Computed values

[DFT-r2SCAN] monoclinic Cr₂Os₃Ir₃ [No. 6]: mean Bader charge (Cr) = 1.02 e, mean Bader charge (Os) = -0.14 e, mean Bader charge (Ir) = -0.54 e
[DFT-r2SCAN] triclinic Cr₂Ni₉Ir [No. 2]: states at the Fermi level = 1.17 per eV per atom
[DFT-r2SCAN] cubic NaYbIrH₆ [No. 216]: electrons per atom (filled shells, Yb 5d) = 1.5, band centre from the valence band top (filled shells, Yb 5d) = -5.64 eV, electrons per atom (filled shells, Yb 4f) = 13.9, band centre from the valence band top (filled shells, Yb 4f) = -0.03 eV, electrons per atom (filled shells, Ir 5d) = 8.0, band centre from the valence band top (filled shells, Ir 5d) = -4.89 eV
[DFT-r2SCAN] tetragonal CaAu₂Si₂ [No. 129]: states at the Fermi level = 0.33 per eV per atom
[DFT-r2SCAN] tetragonal Ca₈Pd₅Pt [No. 82]: states at the Fermi level = 0.31 per eV per atom
[DFT-r2SCAN] cubic ScCoPdIn [No. 216]: absorption of a small sphere in water (400 to 700 nm) = 20 μm²/μm³, absorption of a small sphere in water (700 to 1350 nm) = 5.7 μm²/μm³
[r2SCAN+U] orthorhombic Sr₂YMn₂GaO₇ [No. 46]: mean Bader charge (Sr) = 1.60 e, mean Bader charge (Y) = 2.19 e, mean Bader charge (Mn) = 1.43 e, mean Bader charge (Ga) = 1.86 e, mean Bader charge (O) = -1.44 e
[DFT-r2SCAN] Ca4Sn2N [I41/amd]: states at the Fermi level per eV per atom of its element (Ca 3d) = 0.30, states at the Fermi level per eV per atom of its element (Sn 5s) = 0.075, states at the Fermi level per eV per atom of its element (Sn 5p) = 0.76, states at the Fermi level per eV per atom of its element (N 2p) = 0.14
[DFT-r2SCAN] BaZn2Ga2 [I4/mmm]: nearest neighbours (Zn–Ga) = 2.63 Å, nearest neighbours (Ba–Ga) = 3.45 Å
[DFT-r2SCAN] tetragonal LaScGa₆ [No. 123]: interband ε2 (3 eV) = 12, interband ε2 (5 eV) = 8.2
[DFT-HSE06] triclinic Cu₃Nb₁₄S₂₄ [No. 1]: theoretical band gap = 0.0 eV
[r2SCAN shifted to the HSE06 gap] tetragonal CuRuTaO₆ [No. 102]: refractive index at long wavelengths = 3.49, electronic permittivity = 12.2, refractive index at 589 nm = 1.84, birefringence at long wavelengths = 0.239, birefringence at 589 nm = 0.729, onset of direct absorption at 1 per μm = 1.63 eV